DFT results

AM05 gives cubic perovskite SrNbO3 ((001) biaxial strain, ε_∥ = +2.4%, ε_⊥ = 0) (remark: doubtful: it includes the strain energy of another functional's geometry) a strain-induced change in total energy of 39.38 meV atom⁻¹.

r²SCAN predicts that K2MnO2 (Ibam) has a magnetization M of 0.00 Bohr magnetons per atom.